Relaxed structures from a DFT study of a Si vacancy near the interface of SiO2 on Si0.5Ge0.5(001) strained to Si

They can include metastable forms and reference structures, such as a clean host or a free molecule. Learned potentials proposed many of the starting structures, and made any amorphous part.

A periodic cell (Ge44H6O69Si88, charge +1, net moment 1 μB), relaxed in HSE06:
207
Lattice="10.8886 0 0 0 10.8886 0 0.5626 0.159 30.5215" pbc="T T T"
O 2.867 8.154 0.165
O 8.372 2.672 0.284
Si 4.404 4.16 0.631
Si 1.695 7.078 0.598
Si 3.935 9.318 0.639
Si 1.318 1.225 0.712
Si 7.28 1.542 0.774
Si 7.508 7.354 0.788
Si 9.143 9.113 0.762
Si 9.445 3.784 0.855
Si 2.808 5.4 1.882
Si 8.315 5.497 2.018
Ge 0.139 8.226 1.976
Ge 5.62 8.233 1.961
Si 2.802 10.865 2.018
Ge 5.716 2.801 2.055
Si 8.274 10.826 2.135
Ge 0.11 2.628 2.181
Ge 4.198 6.771 3.322
Ge 4.207 1.393 3.361
Si 1.541 4.078 3.398
Ge 9.717 6.79 3.447
Si 1.488 9.547 3.443
Si 7.016 4.162 3.48
Si 6.874 9.558 3.499
Ge 9.619 1.276 3.572
Si 2.887 2.767 4.807
Ge 5.549 5.434 4.832
Si 2.867 8.176 4.764
Si 8.303 8.195 4.801
Si 8.322 2.783 4.87
Ge 0.18 5.385 4.864
Ge 0.146 10.811 4.93
Ge 5.518 10.909 4.881
Ge 1.544 1.379 6.234
Ge 6.94 1.42 6.249
Si 4.193 4.094 6.245
Ge 1.569 6.797 6.24
Ge 6.968 6.821 6.217
Si 4.137 9.528 6.227
Si 9.679 4.07 6.283
Si 9.607 9.493 6.266
Si 8.29 5.422 7.635
Ge 5.574 8.21 7.632
Si 8.296 10.885 7.632
Ge 0.154 2.72 7.697
Ge 5.586 2.803 7.684
Si 2.892 5.429 7.677
Ge 11.012 8.176 7.655
Si 2.815 10.844 7.658
Ge 4.178 1.364 9
Si 1.549 4.08 9.045
Si 6.934 9.586 8.988
Ge 9.616 1.324 9.098
Si 7.004 4.121 9.086
Ge 4.233 6.827 9.093
Ge 9.598 6.812 9.063
Si 1.478 9.508 9.072
Si 2.888 2.747 10.487
Si 8.304 2.755 10.488
Ge 11.016 5.405 10.484
Ge 5.781 5.59 10.504
Si 2.847 8.207 10.463
Ge 10.85 10.664 10.506
Ge 5.575 10.878 10.475
Ge 1.491 1.272 11.827
Si 4.302 4.145 11.842
Ge 7.365 7.134 11.842
Si 9.267 9.136 11.801
Ge 6.917 1.405 11.896
Si 9.664 4.061 11.897
Ge 1.544 6.779 11.868
Si 4.165 9.566 11.86
Si 2.938 5.406 13.245
Ge 10.904 8.082 13.213
Ge 5.639 8.27 13.177
Si 8.169 10.729 13.162
Ge 11.073 2.698 13.251
Si 8.387 5.459 13.285
Si 2.852 10.88 13.315
Ge 5.555 2.811 13.372
Ge 9.616 1.181 14.447
Si 1.443 9.431 14.526
Si 1.607 4.057 14.623
Ge 4.323 6.827 14.592
Si 7.027 4.173 14.707
Si 6.879 9.551 14.72
Ge 4.157 1.399 14.811
Ge 9.66 6.755 14.819
Si 8.374 2.629 15.878
Si 2.817 8.143 15.909
Si 10.937 10.695 15.855
Ge 11.153 5.341 16.088
Ge 5.845 5.709 16.126
Si 8.247 8.225 16.091
Si 3.016 2.995 16.209
Ge 5.578 10.897 16.202
O 1.074 0.862 16.566
Si 10.066 3.561 17.189
Si 4.244 4.595 17.347
Si 3.943 9.577 17.348
Si 7.315 1.179 17.389
Si 1.847 6.564 17.366
Si 9.427 9.747 17.355
Si 0.797 1.98 17.706
O 2.282 2.648 17.681
Ge 6.945 7.184 17.801
O 3.09 5.638 17.89
O 8.412 10.942 17.865
H 2.998 10.502 18.029
H 9.569 3.971 18.513
O 5.038 3.974 18.618
O 6.849 2.045 18.682
O 1.111 7.228 18.652
O 9.99 8.958 18.672
Si 5.316 8.552 18.895
O 11.223 1.21 19.043
Si 6.345 3.414 19.378
O 7.562 4.492 19.426
Si 10.655 7.677 19.421
O 9.62 6.417 19.456
Si 8.043 6.033 19.674
O 5.9 9.861 19.708
O 4.75 7.531 20.047
Si 10.95 1.248 20.635
O 5.87 3.095 20.867
O 11.086 8.156 20.898
O 9.365 1.193 21.005
O 0.704 2.619 21.156
Si 5.65 10.412 21.219
O 0.733 10.788 21.243
O 4.664 0.794 21.295
O 7.788 6.332 21.256
O 3.285 2.986 21.507
Si 4.736 2.349 21.736
Si 4.583 7.675 21.659
O 7.069 10.885 21.796
O 1.615 4.975 21.919
Si 10.962 9.445 21.868
O 3.065 7.273 22.022
Si 8.616 0.248 22.102
Si 1.81 3.356 22.064
O 4.958 9.204 22.052
O 9.38 9.712 22.103
O 5.56 6.687 22.468
Si 7.051 6.12 22.692
Si 2.348 6.081 22.844
O 7.007 4.563 23.146
O 5.236 2.537 23.262
O 0.796 9.158 23.27
O 8.739 0.932 23.549
O 1.548 2.814 23.558
O 3.49 5.256 23.637
O 1.352 6.701 23.944
O 7.745 6.967 23.882
Si 6.226 3.505 24.103
H 1.988 3.22 24.308
Si 0.683 8.076 24.458
O 10.043 7.766 24.789
O 7.231 2.562 24.939
Si 8.108 1.207 25
O 5.355 4.351 25.172
Si 3.941 5.115 25.169
Si 8.608 7.231 25.224
O 7.203 10.815 25.449
O 2.766 4.207 25.83
O 4.072 6.566 25.849
O 1.395 8.648 25.77
O 9.345 1.452 26.012
O 8.751 5.831 26.04
O 7.966 8.375 26.183
O 5.451 8.835 26.224
Si 6.893 9.562 26.433
H 2.838 10.628 26.4
O 0.788 2.678 26.676
Si 4.56 7.667 26.927
Si 2.16 9.447 26.942
Si 10.178 2.235 27.141
Si 2.059 3.561 27.126
O 9.39 3.616 27.494
Si 8.998 5.194 27.505
O 3.264 8.406 27.558
O 3.152 2.629 27.859
O 5.324 4.168 27.939
O 6.918 10.177 27.941
O 5.429 6.85 28.037
O 1.642 4.763 28.111
O 1.093 9.936 28.065
O 10.211 6.032 28.212
O 5.409 1.471 28.287
O 7.633 5.369 28.349
O 10.36 1.178 28.365
Si 4.599 2.843 28.536
Si 6.049 5.467 28.605
Si 6.175 0.239 29.013
Si 0.603 5.529 29.069
Si 11.029 10.763 29.07
O 9.922 9.757 29.713
O 1.428 6.713 29.802
O 5.113 10.229 29.849
H 7.774 7.267 29.884
O 7.261 0.911 29.999
O 4.435 3.159 30.12
O 10.922 4.484 30.151
O 5.777 5.401 30.213
H 2.494 2.284 30.263
O 0.965 0.339 30.379

A periodic cell (Ge44H6O69Si88), relaxed in HSE06:
207
Lattice="10.8886 0 0 0 10.8886 0 0.5626 0.159 30.5215" pbc="T T T"
O 2.87 8.156 0.154
O 8.374 2.674 0.275
Si 4.407 4.161 0.636
Si 1.698 7.082 0.598
Si 3.941 9.317 0.639
Si 1.324 1.228 0.713
Si 7.284 1.543 0.774
Si 7.512 7.355 0.792
Si 9.148 9.114 0.767
Si 9.444 3.787 0.854
Si 2.808 5.402 1.878
Si 8.317 5.497 2.02
Ge 0.144 8.227 1.978
Ge 5.623 8.232 1.961
Si 2.81 10.867 2.012
Ge 5.717 2.798 2.053
Si 8.279 10.829 2.135
Ge 0.112 2.633 2.174
Ge 4.197 6.771 3.318
Ge 4.21 1.392 3.364
Si 1.545 4.078 3.396
Ge 9.722 6.789 3.448
Si 1.498 9.55 3.438
Si 7.017 4.157 3.479
Si 6.877 9.562 3.499
Ge 9.622 1.283 3.568
Si 2.888 2.766 4.807
Ge 5.539 5.422 4.821
Si 2.872 8.178 4.765
Si 8.306 8.195 4.798
Ge 5.52 0.025 4.884
Si 8.322 2.781 4.874
Ge 0.19 5.383 4.864
Ge 0.161 10.826 4.915
Ge 1.551 1.384 6.245
Ge 1.575 6.8 6.239
Ge 6.956 6.806 6.194
Si 4.143 9.527 6.233
Si 9.632 9.505 6.241
Ge 6.948 1.415 6.259
Si 4.191 4.087 6.253
Si 9.679 4.073 6.282
Si 8.309 5.449 7.619
Ge 5.595 8.219 7.617
Ge 10.998 8.155 7.635
Si 8.291 10.854 7.618
Ge 0.15 2.722 7.703
Ge 5.59 2.801 7.692
Si 2.892 5.428 7.681
Si 2.817 10.844 7.667
Ge 4.216 1.328 9.018
Si 7.145 9.368 9.003
Ge 9.607 1.306 9.089
Si 1.507 4.121 9.057
Si 7.016 4.141 9.076
Ge 4.249 6.833 9.085
Ge 9.384 7.034 9.058
Si 1.461 9.497 9.063
Ge 10.906 5.513 10.426
Ge 5.67 10.778 10.419
Si 2.885 2.749 10.474
Si 8.302 2.755 10.479
Ge 5.809 5.617 10.514
Si 2.847 8.208 10.457
Ge 10.821 10.633 10.514
Ge 1.481 1.265 11.812
Si 4.306 4.154 11.83
Ge 1.514 6.781 11.845
Si 4.192 9.563 11.84
Ge 6.918 1.376 11.872
Si 9.653 4.093 11.873
Ge 7.378 7.16 11.913
Si 9.244 9.117 11.875
Ge 11.067 2.716 13.221
Si 2.923 5.409 13.226
Ge 10.916 8.084 13.24
Ge 5.622 8.268 13.207
Si 8.169 10.744 13.197
Si 8.378 5.451 13.309
Si 2.862 10.879 13.294
Ge 5.557 2.8 13.35
Ge 9.619 1.21 14.452
Si 1.456 9.437 14.531
Si 1.601 4.058 14.611
Ge 4.294 6.833 14.598
Si 7.023 4.157 14.711
Si 6.864 9.561 14.741
Ge 4.156 1.4 14.801
Ge 9.668 6.745 14.834
Si 10.939 10.706 15.845
Si 8.371 2.632 15.9
Si 2.807 8.147 15.933
Ge 11.16 5.335 16.099
Ge 5.83 5.702 16.114
Si 8.245 8.223 16.092
Si 3.011 2.996 16.195
Ge 5.569 10.91 16.22
O 1.08 0.85 16.585
Si 10.067 3.562 17.205
Si 4.241 4.589 17.341
Si 9.429 9.745 17.345
Si 7.317 1.175 17.401
Si 1.85 6.556 17.378
Si 3.938 9.584 17.365
Si 0.801 1.982 17.707
O 2.283 2.653 17.677
Ge 6.934 7.178 17.79
O 3.097 5.634 17.905
O 8.415 10.934 17.875
H 2.996 10.492 18.072
H 9.598 3.97 18.54
O 5.037 3.952 18.609
O 6.862 2.032 18.709
O 1.114 7.205 18.676
O 10.007 8.96 18.665
Si 5.318 8.548 18.892
O 0.35 1.217 19.056
Si 6.343 3.408 19.377
O 7.555 4.49 19.433
Si 10.652 7.674 19.418
O 9.608 6.423 19.46
Si 8.029 6.037 19.663
O 5.913 9.849 19.721
O 4.75 7.531 20.053
Si 10.949 1.246 20.638
O 5.859 3.102 20.87
O 11.075 8.154 20.902
O 9.361 1.186 21.003
O 0.691 2.615 21.181
Si 5.652 10.407 21.222
O 4.666 0.79 21.297
O 7.777 6.334 21.253
O 0.729 10.787 21.254
O 3.277 2.973 21.521
Si 4.734 2.345 21.736
Si 4.582 7.675 21.66
O 7.066 10.883 21.812
O 1.615 4.972 21.92
Si 10.958 9.441 21.87
O 3.062 7.275 22.027
Si 8.615 0.247 22.104
Si 1.804 3.354 22.075
O 4.956 9.203 22.061
O 9.378 9.711 22.117
O 5.553 6.686 22.475
Si 7.047 6.12 22.687
Si 2.348 6.079 22.843
O 7.006 4.563 23.146
O 5.237 2.533 23.264
O 0.797 9.153 23.271
O 8.742 0.941 23.548
O 1.544 2.827 23.575
O 3.49 5.254 23.636
O 1.35 6.694 23.944
O 7.74 6.966 23.88
Si 6.226 3.504 24.101
H 1.987 3.239 24.321
Si 0.682 8.07 24.457
O 10.041 7.761 24.782
O 7.232 2.564 24.939
Si 8.112 1.21 25
O 5.355 4.351 25.17
Si 3.942 5.117 25.168
Si 8.605 7.229 25.22
O 7.208 10.816 25.444
O 2.766 4.214 25.831
O 4.077 6.57 25.841
O 1.391 8.638 25.771
O 9.35 1.454 26.009
O 8.748 5.829 26.035
O 7.968 8.377 26.178
O 5.454 8.837 26.221
Si 6.896 9.564 26.432
H 2.837 10.619 26.39
O 0.792 2.681 26.677
Si 4.565 7.667 26.924
Si 2.158 9.442 26.941
Si 10.182 2.236 27.142
Si 2.063 3.565 27.13
O 9.392 3.617 27.487
Si 9.002 5.195 27.502
O 3.266 8.403 27.552
O 3.161 2.631 27.852
O 5.332 4.167 27.933
O 6.923 10.182 27.936
O 5.435 6.848 28.028
O 1.647 4.766 28.112
O 1.093 9.937 28.058
O 10.22 6.036 28.194
O 5.412 1.47 28.282
O 7.638 5.37 28.344
O 10.363 1.175 28.36
Si 4.605 2.844 28.536
Si 6.054 5.465 28.606
Si 6.179 0.24 29.015
Si 0.605 5.536 29.069
Si 11.031 10.762 29.073
O 9.926 9.756 29.711
O 1.429 6.721 29.794
O 5.117 10.225 29.839
H 7.781 7.271 29.885
O 7.268 0.914 29.991
O 4.439 3.163 30.115
O 10.91 4.49 30.138
O 5.78 5.4 30.209
H 2.497 2.282 30.257
O 0.975 0.341 30.369

A periodic cell (Ge44H6O69Si88, charge -1, net moment 1 μB), relaxed in HSE06:
207
Lattice="10.8886 0 0 0 10.8886 0 0.5626 0.159 30.5215" pbc="T T T"
O 2.869 8.154 0.151
O 8.373 2.671 0.273
Si 4.408 4.158 0.646
Si 1.698 7.081 0.606
Si 3.941 9.313 0.646
Si 1.327 1.228 0.722
Si 7.284 1.54 0.782
Si 7.512 7.352 0.798
Si 9.15 9.111 0.773
Si 9.44 3.784 0.861
Si 2.807 5.4 1.885
Si 8.314 5.494 2.027
Ge 0.146 8.226 1.986
Ge 5.622 8.227 1.97
Si 2.812 10.864 2.019
Ge 5.717 2.792 2.062
Si 8.282 10.826 2.14
Ge 0.111 2.632 2.18
Ge 4.193 6.768 3.331
Ge 4.212 1.386 3.377
Si 1.542 4.079 3.407
Si 1.502 9.548 3.45
Si 7.016 4.153 3.489
Ge 9.719 6.788 3.454
Si 6.88 9.557 3.504
Ge 9.623 1.281 3.578
Si 2.886 2.764 4.814
Ge 5.536 5.417 4.832
Si 2.871 8.175 4.783
Si 8.306 8.193 4.808
Si 8.321 2.776 4.885
Ge 0.186 5.388 4.874
Ge 0.166 10.826 4.926
Ge 5.527 10.904 4.894
Ge 6.952 6.802 6.203
Si 4.157 9.516 6.25
Si 9.636 9.505 6.25
Ge 1.556 1.385 6.259
Ge 6.956 1.401 6.274
Si 4.186 4.082 6.265
Si 9.672 4.077 6.291
Ge 1.56 6.809 6.26
Si 8.298 5.446 7.633
Ge 5.613 8.215 7.646
Si 8.304 10.845 7.639
Ge 0.148 2.732 7.706
Ge 5.591 2.787 7.695
Si 2.885 5.434 7.687
Ge 10.98 8.16 7.67
Si 2.829 10.837 7.672
Ge 4.229 1.313 9.035
Si 7.211 9.319 9.037
Ge 9.631 1.307 9.098
Si 1.497 4.135 9.068
Si 6.995 4.133 9.083
Ge 4.252 6.815 9.097
Ge 9.32 7.065 9.085
Si 1.465 9.515 9.074
Ge 10.883 5.531 10.436
Ge 5.695 10.752 10.429
Si 2.89 2.755 10.476
Si 8.303 2.752 10.471
Ge 5.77 5.569 10.548
Si 2.85 8.207 10.452
Ge 10.879 10.689 10.55
Ge 1.52 1.297 11.811
Si 4.281 4.132 11.829
Ge 1.506 6.795 11.846
Ge 7.373 7.118 11.789
Si 9.293 9.191 11.761
Si 4.204 9.545 11.846
Ge 6.931 1.37 11.876
Si 9.639 4.093 11.879
Ge 11.075 2.723 13.217
Si 2.915 5.41 13.224
Ge 10.899 8.132 13.199
Ge 5.649 8.214 13.166
Si 8.22 10.745 13.171
Ge 5.555 2.793 13.345
Si 8.323 5.449 13.28
Si 2.873 10.878 13.291
Ge 9.618 1.227 14.458
Si 1.453 9.438 14.523
Si 1.596 4.066 14.612
Ge 4.286 6.849 14.587
Si 7.023 4.147 14.71
Si 6.882 9.545 14.686
Ge 4.164 1.392 14.799
Ge 9.652 6.755 14.773
Si 10.94 10.713 15.837
Si 8.371 2.638 15.913
Si 2.803 8.154 15.932
Ge 11.145 5.362 16.073
Ge 5.817 5.7 16.097
Si 8.25 8.222 16.066
Si 3.012 2.994 16.189
Ge 5.596 10.893 16.186
O 1.078 0.845 16.603
Si 10.07 3.586 17.198
Si 4.234 4.592 17.331
Si 3.958 9.586 17.349
Si 9.428 9.74 17.329
Si 7.323 1.164 17.394
Si 1.842 6.561 17.367
Si 0.799 1.998 17.699
O 2.286 2.657 17.677
Ge 6.934 7.175 17.765
O 3.083 5.63 17.9
O 8.419 10.925 17.885
H 3.036 10.511 18.065
H 9.627 3.985 18.547
O 5.027 3.954 18.607
O 6.844 2.017 18.706
O 1.113 7.193 18.684
O 10.006 8.953 18.656
Si 5.329 8.545 18.878
O 11.231 1.249 19.06
Si 6.335 3.401 19.361
O 7.55 4.48 19.427
Si 10.646 7.667 19.407
O 9.601 6.418 19.464
Si 8.019 6.033 19.642
O 5.925 9.84 19.726
O 4.758 7.531 20.05
Si 10.936 1.253 20.635
O 5.853 3.102 20.862
O 11.064 8.15 20.897
O 9.348 1.19 21.005
O 0.675 2.61 21.212
O 7.765 6.327 21.24
Si 5.648 10.405 21.216
O 0.712 10.787 21.244
O 4.659 0.787 21.29
O 3.269 2.968 21.521
Si 4.73 2.343 21.725
Si 4.583 7.676 21.651
O 7.052 10.889 21.827
O 1.611 4.969 21.928
Si 10.944 9.44 21.856
O 3.064 7.272 22.021
Si 8.605 0.247 22.102
Si 1.801 3.35 22.085
O 4.947 9.206 22.061
O 9.364 9.709 22.11
O 5.552 6.694 22.483
Si 7.045 6.12 22.675
Si 2.348 6.081 22.84
O 7 4.564 23.144
O 5.232 2.531 23.255
O 0.784 9.158 23.261
O 8.745 0.934 23.55
O 1.557 2.831 23.591
O 3.487 5.258 23.638
O 1.35 6.702 23.94
O 7.751 6.96 23.87
Si 6.22 3.501 24.092
H 1.997 3.252 24.333
Si 0.681 8.078 24.449
O 10.043 7.766 24.79
O 7.228 2.561 24.931
Si 8.11 1.209 24.997
O 5.349 4.342 25.167
Si 3.941 5.116 25.168
Si 8.605 7.227 25.215
O 7.206 10.815 25.446
O 2.761 4.218 25.833
O 4.081 6.568 25.843
O 1.399 8.653 25.757
O 9.347 1.458 26.007
O 8.751 5.829 26.032
O 7.961 8.374 26.17
O 5.45 8.838 26.227
Si 6.893 9.564 26.435
H 2.847 10.62 26.4
O 0.791 2.68 26.681
Si 4.563 7.665 26.929
Si 2.158 9.444 26.941
Si 10.18 2.236 27.144
Si 2.062 3.565 27.135
O 9.39 3.618 27.484
Si 9.003 5.197 27.501
O 3.259 8.397 27.55
O 3.165 2.632 27.848
O 5.336 4.165 27.933
O 6.924 10.181 27.937
O 5.433 6.845 28.032
O 1.086 9.937 28.049
O 1.646 4.765 28.117
O 10.223 6.036 28.19
O 5.411 1.467 28.284
O 7.637 5.373 28.339
O 10.358 1.172 28.357
Si 4.608 2.843 28.54
Si 6.054 5.463 28.612
Si 6.179 0.238 29.022
Si 0.603 5.535 29.076
Si 11.031 10.761 29.076
O 9.928 9.755 29.713
O 1.427 6.72 29.798
O 5.117 10.219 29.839
H 7.783 7.274 29.888
O 7.269 0.914 29.991
O 4.441 3.164 30.114
O 10.9 4.487 30.135
O 5.782 5.395 30.211
H 2.499 2.284 30.266
O 0.985 0.346 30.36

A periodic cell (Ge44H6O69Si88, charge -1, net moment 1 μB), relaxed in HSE06:
207
Lattice="10.8886 0 0 0 10.8886 0 0.5626 0.159 30.5215" pbc="T T T"
O 2.904 8.161 0.168
O 8.404 2.679 0.294
Si 1.735 7.087 0.63
Si 1.363 1.236 0.74
Si 4.451 4.174 0.661
Si 3.973 9.32 0.669
Si 7.313 1.552 0.806
Si 7.564 7.366 0.816
Si 9.203 9.126 0.802
Si 9.473 3.79 0.884
Si 2.856 5.414 1.911
Ge 0.201 8.239 2.025
Ge 5.668 8.24 1.983
Si 2.84 10.867 2.047
Ge 5.756 2.816 2.093
Si 8.357 5.508 2.05
Ge 0.144 2.634 2.201
Si 8.315 10.835 2.159
Ge 4.246 1.396 3.394
Si 1.579 4.089 3.417
Ge 4.253 6.784 3.359
Si 7.06 4.181 3.523
Ge 9.756 6.807 3.479
Si 1.563 9.551 3.508
Si 6.918 9.568 3.528
Ge 9.658 1.279 3.599
Si 2.925 2.78 4.825
Si 2.971 8.195 4.84
Si 8.345 8.211 4.839
Ge 5.567 0.028 4.915
Si 8.364 2.785 4.897
Ge 0.23 5.406 4.884
Ge 5.602 5.463 4.889
Ge 0.184 10.816 4.963
Ge 1.598 1.381 6.254
Ge 6.992 1.421 6.284
Si 4.227 4.105 6.271
Si 9.721 4.082 6.291
Ge 1.618 6.824 6.26
Ge 7.026 6.849 6.29
Si 4.282 9.518 6.343
Si 9.646 9.508 6.311
Ge 0.213 2.753 7.692
Ge 5.613 2.802 7.699
Si 8.358 5.423 7.659
Si 2.938 5.458 7.694
Ge 0.152 8.155 7.677
Si 2.865 10.841 7.672
Si 8.331 10.904 7.677
Ge 5.787 8.28 7.827
Ge 4.207 1.361 9.027
Ge 9.679 1.37 9.087
Si 1.585 4.107 9.063
Si 7.016 4.138 9.092
Ge 4.281 6.86 9.11
Ge 9.587 6.858 9.115
Si 1.484 9.542 9.072
Si 7.292 9.582 9.312
Si 2.893 2.741 10.477
Si 8.306 2.756 10.481
Ge 11.013 5.396 10.462
Ge 5.752 5.558 10.534
Si 2.844 8.222 10.455
Ge 10.83 10.671 10.519
Ge 5.594 10.878 10.467
Si 8.96 9.112 11.431
Ge 1.486 1.276 11.792
Si 4.253 4.142 11.838
Ge 1.497 6.807 11.846
Ge 7.286 7.06 11.848
Ge 6.876 1.437 11.898
Si 9.643 4.071 11.894
Si 4.171 9.562 11.858
Ge 10.716 8.13 13.015
Si 8.12 10.681 13.06
Ge 11.044 2.678 13.22
Si 2.878 5.413 13.23
Ge 5.577 8.197 13.179
Si 8.302 5.416 13.287
Si 2.807 10.857 13.29
Ge 5.496 2.814 13.373
Ge 9.564 1.134 14.373
Si 1.324 9.395 14.424
Si 1.56 4.046 14.599
Ge 4.236 6.829 14.605
Si 6.984 4.131 14.715
Ge 9.618 6.768 14.735
Si 6.834 9.531 14.664
Ge 4.108 1.374 14.793
Si 8.324 2.564 15.837
Si 10.879 10.671 15.806
Si 2.698 8.136 15.874
Ge 11.093 5.348 16.039
Si 8.206 8.213 16.042
Ge 5.789 5.691 16.108
Si 2.975 2.983 16.18
Ge 5.54 10.867 16.172
O 1.017 0.82 16.552
Si 10.011 3.543 17.122
Si 4.194 4.582 17.328
Si 1.786 6.543 17.34
Si 3.876 9.557 17.305
Si 9.377 9.724 17.316
Si 7.274 1.142 17.368
Si 0.745 1.971 17.655
O 2.232 2.628 17.653
Ge 6.897 7.18 17.759
O 3.038 5.626 17.874
O 8.365 10.907 17.876
H 2.975 10.493 18.031
H 9.51 3.933 18.454
O 4.973 3.953 18.62
O 9.957 8.939 18.644
O 6.809 2.03 18.661
O 1.072 7.185 18.659
Si 5.263 8.535 18.851
O 11.181 1.239 19.027
Si 6.298 3.399 19.346
O 7.506 4.486 19.417
O 9.571 6.4 19.444
Si 10.609 7.656 19.389
Si 7.986 6.033 19.635
O 5.839 9.848 19.687
O 4.727 7.518 20.038
Si 10.919 1.244 20.609
O 5.843 3.076 20.85
O 11.034 8.139 20.878
O 9.336 1.19 20.999
O 0.679 2.595 21.182
O 7.754 6.329 21.236
Si 5.619 10.395 21.195
O 0.697 10.775 21.206
O 4.635 0.778 21.308
O 3.265 2.971 21.531
Si 4.567 7.662 21.642
Si 4.722 2.336 21.73
Si 10.931 9.432 21.834
O 7.043 10.866 21.773
O 1.594 4.958 21.934
O 3.049 7.258 22.019
O 4.938 9.19 22.048
Si 8.587 0.241 22.085
Si 1.787 3.338 22.077
O 9.356 9.708 22.105
O 5.54 6.683 22.474
Si 7.037 6.119 22.674
Si 2.333 6.071 22.842
O 6.999 4.561 23.136
O 0.787 9.153 23.232
O 5.236 2.528 23.256
O 8.706 0.928 23.535
O 1.53 2.812 23.58
O 3.473 5.253 23.644
O 1.335 6.7 23.939
O 7.739 6.956 23.875
Si 6.222 3.502 24.091
H 1.973 3.233 24.32
Si 0.676 8.087 24.433
O 10.033 7.794 24.768
O 7.23 2.569 24.936
Si 8.114 1.217 24.998
O 5.352 4.347 25.162
Si 3.944 5.121 25.17
Si 8.607 7.236 25.211
O 7.217 10.826 25.47
O 1.397 8.667 25.738
O 2.773 4.224 25.849
O 4.098 6.576 25.836
O 9.368 1.479 25.985
O 8.784 5.844 26.034
O 7.961 8.376 26.175
O 5.456 8.854 26.248
H 2.86 10.619 26.389
Si 6.903 9.572 26.454
O 0.812 2.686 26.7
Si 4.569 7.67 26.932
Si 2.16 9.447 26.927
Si 10.192 2.244 27.14
Si 2.083 3.572 27.155
O 9.405 3.628 27.483
Si 9.028 5.211 27.505
O 3.253 8.393 27.541
O 3.189 2.643 27.871
O 5.364 4.173 27.94
O 5.436 6.851 28.037
O 1.091 9.945 28.035
O 6.945 10.186 27.959
O 1.67 4.774 28.137
O 10.249 6.04 28.205
O 10.355 1.171 28.349
O 5.437 1.475 28.297
O 7.658 5.397 28.334
Si 4.637 2.853 28.555
Si 6.076 5.476 28.616
Si 6.204 0.249 29.043
Si 0.628 5.543 29.097
Si 11.056 10.777 29.074
O 9.973 9.77 29.742
O 1.453 6.723 29.827
H 7.84 7.286 29.905
O 5.14 10.234 29.861
O 7.289 0.929 30.015
O 4.487 3.178 30.13
O 10.926 4.492 30.153
O 5.818 5.41 30.218
O 1.036 0.384 30.33
H 2.567 2.308 30.322
